Compound & Space group & System & Method & Result \\
\hline
Ga3Nd2Zn2 & Cmcm & - & DFT (PBEsol) & logarithmic mean energy of the phonons that couple 12.6 meV; London penetration depth without defects 80 nm; coherence length without defects 1244 nm; product of λ and the phonons' mean square energy 89 meV² \\
Ti3SiC2 & P63/mmc & - & DFT (PBEsol) & logarithmic mean energy of the phonons that couple 33.9 meV; product of λ and the phonons' mean square energy 541 meV² \\
O6Sc5 & C2/m & spin-orbit: if heavy & DFT (r2SCAN) & logarithmic mean energy of the phonons that couple 37.9 meV; London penetration depth without defects in r2SCAN, with any correction for spin-orbit coupling 50 nm; coherence length without defects in r2SCAN, with any correction for spin-orbit coupling 1116 nm; product of λ and the phonons' mean square energy in r2SCAN, with any correction for spin-orbit coupling 681 meV² \\